Simulation summary

1. the reaction NH3* → NH2* + H* on Mo(321) precovered with 3.6 N(CH3)2 per nm², 1.11 nm² cell: harmonic transition-state theory on r2SCAN+rVV10//rev-vdW-DF2 (remark: the same calculation in rev-vdW-DF2 missed its lab check on clean surfaces' barriers) log10 of the forward rate constant in s⁻¹ (200 °C) 7.5, log10 of the forward rate constant in s⁻¹ (300 °C) 8.4, log10 of the forward rate constant in s⁻¹ (400 °C) 9.0, log10 of the backward rate constant in s⁻¹ (300 °C, per site at unit coverages) -5.7
2. pristine (111) facet of Pt, ordered monolayer of the phosphonic acid C18H39O3P (R-PO(OH)2 → RPO3* + H2, R = octadecyl), 3.75 molecules per nm², 1 per cell: optB88-vdW on rev-vdW-DF2 geometries (remark: this kind of calculation missed its lab check; such changes were mostly too negative; noisy by about 0.05 eV) change in work function on coating -1.37 eV
3. pristine tantalum (110) substrate, surface Ta atom (bonded to H and 10 Ta, and to Si of the adsorbate; 0.1 Å above the adsorbate-free surface's top heavy atom; Ta-Ta 2.77 to 3.61 Å, Ta-adsorbate Si 2.54 Å; one of 2 alike) beside reacted Si2H6 (split into H2Si2 (on Ta) and 4 × H (on Ta)), coverage 0.81 per nm²: r2SCAN+rVV10 (remark: other products may be lower) bond length Ta-H 2.00 Å
4. H₂O₂(ad) → 2 OH(ad) on Rh(111) (PF₃ precoverage: 3.0 nm⁻²), 1.01 nm² cell: RPBE//rev-vdW-DF2 (remark: not checked against measurements) reaction energy (each species adsorbed separately) -2.35 eV
5. SiF₄/β-Ga₂O₃(010) (clean surface), coverage 0.73 per nm², reacted: split into SiF3 (on Ga and O) and F (on Ga), 1 Si-F bond opened: ωB97M-V//r2SCAN+rVV10 (remark: not checked against measurements; the surface is metastable, as it has a lower form; other products may be lower) reactive adsorption energy from the gas (negative if exothermic) -2.66 eV
6. Al₂O₃(0001) (α phase, bare surface), ligand transfer O* + COCl2 → O-COCl* + Cl*, which hands Cl to a top Al atom (originally bonded to 3 O), 1.37 nm² cell: rev-vdW-DF2//r2SCAN+rVV10 (remark: not checked against measurements; includes a rearrangement of the surface; the barrier may be largely the molecule's release from another site) reverse barrier 2.09 eV
7. gas-phase oxidative addition of HF to RhCl(CO)₂ to form RhHClF(CO)₂: PBE0-D3(BJ)//ωB97X-D3(BJ) (remark: the same calculation in ωB97M-V missed its lab check on activation energies) activation enthalpy at 298 K (from separated reactants, singlet path) 57.7 kJ/mol
8. Co (Fm-3m, No. 225), freestanding 3-nm-thick (111)-oriented thin film, 15 atomic layers, 300 K, current along [10-1]: RPBE on rescaled PBEsol geometries (remark: not checked against measurements) ballistic conductance per width 49.1 G₀/nm, ballistic conductance per cross-sectional area 1.24 ×10¹⁵ S/m², ratio to the bulk's ballistic conductance per area 0.775, ratio to the bulk's conductivity (at the same constant relaxation time) 0.788, share of the ballistic conductance in the majority spin channel 41 %
9. second transition state in the aqueous cleavage of the Si-O bond of Si(OH)F2-OH by HF with HCl, 3 further explicit waters, etchant at 1 mol/L, its parts already together, associative path; at this point: H transfer: ωB97M-V/SMD//B3LYP-D4 Si-O Wiberg bond order (bond to the leaving group) 0.55, intrinsic atomic orbital charge on the central Si 2.04 e, intrinsic atomic orbital charge on the leaving O -0.74 e
10. ferroelectric LiNbO₃, Re incorporated on the Nb sublattice (Re_Nb): r²SCAN (remark: this charge state isn't settled) Bader charge of the Re atom (defect charge -4) 2.15 e
11. gas-phase dissociative ionization e⁻ + Y(NH2)(OEt)2 → Y(NH2)(OEt)⁺ + OEt + 2 e⁻: B2GP-PLYP-D3(BJ)//ωB97X-D3(BJ) (remark: not checked against measurements; a structure keeps a stray imaginary mode) thermochemical threshold energy at 0 K 10.25 eV
12. 4H-SiC(000-1) (top C atoms each bonded to one H) after replacing 12.2 H/nm² with Cl, removal of one surface atom as SiCl4(g), 0.98 nm² cell: RPBE//r2SCAN+rVV10 (remark: not checked against measurements; a rebuilt layer, which a real surface needn't reach; an upper bound; its electronic state is in doubt; on the hexagonally stacked one of this polytype's two terraces) removal energy (at the easiest site found, with any ligands taken from the surface) 2.52 eV
13. amorphous Ga-Zn-O with Ga:Zn = 1:1, Ga atom (bonded to 5 O; 3.89 Å from the defect) at an O vacancy holding two H (charge 0; as two H on metals; the missing O was bonded to 2 Ga and 1 Zn; nearest metals Ga at 1.8 Å, Ga at 1.9 Å, Zn at 2.4 Å, Zn at 2.6 Å and Ga at 3.4 Å): r²SCAN (remark: such values missed their lab check; a learned potential made the glass; includes a lasting rearrangement of the glass) quadrupole coupling C_Q of ⁷¹Ga -24.9 MHz, field-gradient asymmetry η 0.68
14. low quartz (SiO₂), Ge incorporated on the Si sublattice adjacent to Mg incorporated on the Si sublattice (Ge_Si–Mg_Si), charge -1, spin 1/2, about C1 symmetry, nucleus: O with 2 Si at 1.61 to 1.63 Å, 5.01 Å from the atom with the most spin: HSE06 (remark: HSE06, which gave the structure, may spread the hole too far) principal ¹⁷O hyperfine value (smallest in size) 4.25 MHz, principal ¹⁷O hyperfine value (middle in size) 4.31 MHz, principal ¹⁷O hyperfine value (largest in size) -10.6 MHz, core-polarization part of the isotropic ¹⁷O hyperfine coupling 4.03 MHz
15. Rh substituting for one Ir atom 4.6 Å beneath the stepped Ir(211) surface: rev-vdW-DF2 height of Rh above the clean surface's top atoms -4.59 Å, displacement of Rh from the lattice site 0.00 Å, distance from Rh to the nearest Ir 2.71 Å, Bader charge of Rh 0.10 e, largest displacement of a host atom 0.01 Å
16. the gas-phase ligand exchange RuCl4 + Al(C2H5)3 → Ru(C2H5)Cl3 + Al(C2H5)2Cl: PW6B95-D3(BJ)//ωB97X-D3(BJ) (remark: not checked against measurements; a ground state's spin is unsure) reaction enthalpy at 298 K -158.8 kJ/mol
17. AlN, Sc incorporated on the Al sublattice adjacent to the H interstitial (Sc_Al–Hᵢ), charge +1, atom: N with 1 H at 1.03 Å, 3 Al at 1.96 to 1.99 Å and 1 Sc at 2.13 Å, 1.0 Å from the defect: r²SCAN Bader charge of N (ground state) -2.06 e, change in the Bader charge of N (from the perfect crystal) 0.34 e
18. bare (10-10) facet of hexagonal wurtzite ZnO, C atom (in C4H10AlO; bonded to 3 H and Al) of the adsorbed product of the step AlMe2(OiPr) → AlMe(OiPr)* + Me*, coverage 0.75 per nm²: HSE06 ΔSCF on r2SCAN+rVV10 geometries (remark: not checked against measurements; the product may have lower forms) core-level C 1s binding-energy shift (relative to C bonded to 3 H and Al in gaseous AlMe2(OiPr)) -0.91 eV
19. monoclinic HfO₂ (P2₁/c, No. 14), Hg incorporated on the Hf sublattice (Hg_Hf), charge -1, spin 1/2, about C1 symmetry, nucleus: Hf with 7 O at 2.05 to 2.26 Å, 2.08 Å from the atom with the most spin: DD-PBE0 on HSE06 geometries (remark: the isotropic part lacks core polarization) isotropic ¹⁷⁷Hf hyperfine coupling a -15.0 MHz, axial ¹⁷⁷Hf hyperfine coupling b (A∥ = a + 2b) 1.25 MHz
20. amorphous In-Ga-O with In:Ga = 2:1, In atom (bonded to 6 O; 3.17 Å from the defect) at an O vacancy (charge +2; the missing O was bonded to 3 In and 1 Ga; nearest metals In at 2.3 Å, Ga at 2.4 Å, In at 2.5 Å, In at 3.2 Å and Ga at 3.5 Å): LAK on r2SCAN geometries (remark: such values missed their lab check, which had only other elements; a learned potential made the glass) quadrupole coupling C_Q of ¹¹⁵In 318 MHz
21. substrate-free TiO₂ film (tetragonal rutile, P42/mnm) with (001) orientation and 10 layers of cations, 2×2 cell, with 3 × (O added as a peroxide) on each face per 84 Å² cell: PBEsol on r2SCAN+rVV10 geometries (remark: not checked against measurements; these methods wrongly put other TiO2 phases below rutile) energy relative to the bulk rutile (P42/mnm) phase and free O2 at 0 K 376.1 meV per cation
22. B-Ta₂O₅, Pd incorporated on the Ta sublattice (Pd_Ta): r²SCAN (remark: the spin is unsure; this charge state isn't settled) local moment on the Pd atom (charge +2, in its PAW sphere) 0.31 μB, local moment on the Pd atom (charge +1, in its PAW sphere) 0.18 μB, local moment on the Pd atom (charge 0, in its PAW sphere) 0.10 μB, local moment on the Pd atom (charge -2, in its PAW sphere) 0.63 μB, local moment on the Pd atom (charge -3, in its PAW sphere) 1.36 μB
23. InSb (F-43m) with Sn on 1.56% of the In sites (2.3×10²⁰ cm⁻³), periodic array of neutral dopants, at the undoped r2SCAN+rVV10 lattice, no spin-orbit coupling: TASK on r2SCAN geometries (remark: not checked against measurements) Fermi level above the conduction band edge (undoped host with as many electrons in rigid bands) 0.899 eV, density of states at the Fermi level (undoped host with as many electrons in rigid bands) 1.9e+21 per eV per cm³
24. amorphous In-Ga oxide (In:Ga = 1:1), Ga atom (bonded to 4 O; 2.77 Å from the defect) at an O vacancy with one H 2.1 Å away (charge -1; as H on metal; the missing O was bonded to 3 Ga; the metals nearest to the vacant site are Ga at 1.7 Å, In at 1.7 Å, Ga at 2.7 Å, Ga at 3.3 Å and Ga at 3.4 Å): r²SCAN (remark: such values missed their lab check; a learned potential made the glass; metals trap two of the electrons, and in HSE06 such forms are almost never as stable as charge +1; includes a lasting rearrangement of the glass) quadrupole coupling C_Q of ⁷¹Ga 12.9 MHz, field-gradient asymmetry η 0.79